SmScMg₂ intermetallic (Fm3̄m); r²SCAN; density 3.92 g/cm³; energy above competing phases 19 meV/atom; states at Fermi level 1.11 per eV per atom
Ca2YF7 (C2); r²SCAN+rVV10; density 4.15 g/cm³; energy above competing phases 34 meV/atom; cohesive energy 5.86 eV/atom
tungsten dinitride (P6̄m2); r²SCAN; density 12.32 g/cm³; cohesive energy 6.21 eV/atom; vs lab value: WN2 (phase not stated): density 7.7 g/cm³ (298 K)
K₂Sn₂O₃ (potassium tin oxide) (I2₁3); r²SCAN; density 4.13 g/cm³; cohesive energy 3.98 eV/atom; vs lab value: K2Sn2O3 (rhombohedral, R-3m): density 3.98 g/cm³
IrGa₂ intermetallic (Fm3̄m); r²SCAN; density 10.85 g/cm³; energy above competing phases 71 meV/atom; cohesive energy 4.70 eV/atom; states at Fermi level 0.41 per eV per atom
Rh3Ga2Ge5 (I4/mmm); r²SCAN; density 8.26 g/cm³; energy above competing phases 1 meV/atom; cohesive energy 4.54 eV/atom; states at Fermi level 0.21 per eV per atom
Y₂BrF₅ (P2₁/c); r²SCAN; density 4.82 g/cm³
CsBaPt₄ intermetallic (F4̄3m); r²SCAN+rVV10; density 13.78 g/cm³; energy above competing phases 55 meV/atom; cohesive energy 5.06 eV/atom; states at Fermi level 0.30 per eV per atom
CsLi₂H₃ (cesium lithium hydride) (Cmcm); r²SCAN; density 2.26 g/cm³; energy above competing phases 37 meV/atom; cohesive energy 2.17 eV/atom
IrPtSn₂ intermetallic (P3̄m1); PBE; density 12.72 g/cm³; energy above competing phases -15 meV/atom; cohesive energy 5.20 eV/atom; states at Fermi level 0.41 per eV per atom
Rh₂InSn₂ intermetallic (P3̄m1); r²SCAN; density 9.55 g/cm³; energy above competing phases -3 meV/atom; cohesive energy 4.39 eV/atom; states at Fermi level 0.23 per eV per atom
LiMgI₃ (lithium magnesium iodide) (P3̄1m); r²SCAN+rVV10; density 4.04 g/cm³; energy above competing phases 69 meV/atom; cohesive energy 2.77 eV/atom